| Compound | Case | Functional | Remark | Site spin magnetisation (Voronoi-cell integration) [electrons] | Spin-up minus spin-down s occupation in the atom's PAW sphere [electrons] | p-orbital spin population in the atom's PAW sphere [electrons] |
|---|---|---|---|---|---|---|
| diamond cubic Si | Ge$_{\mathrm{i}}$, charge +1, spin 1/2, about C3v symmetry, nucleus: Si with 4 Si at 2.35 to 2.36 Å, 4.51 Å from the atom with the most spin, mean of 3 alike | hybrid DFT (HSE06) | this charge is never the stable one; probably depends on the cell's size | 0.019 | 0.006 | 0.005 |